DFT results

According to DFT-r2SCAN, Ca8C (space group Fm-3m) has a formation enthalpy of 0.0 eV/atom.

According to DFT-r2SCAN, the chromium rhodium carbide Cr2Rh2C (space group No. 166) has a crystallographic density Dx of 9.43 g/cc, an energy relative to competing phases of 90 meV/atom, an E_coh of 5.12 eV/atom and a DOS at the Fermi level of 0.72 per eV per atom.

At the DFT-HSE06 level, YNb3O9 (space group C2/c) shows a theoretical band gap of 5.4 eV.

According to DFT-r2SCAN, WRu4Ga3 intermetallic (space group No. 166) has a G of 108 GPa and an E of 284 GPa.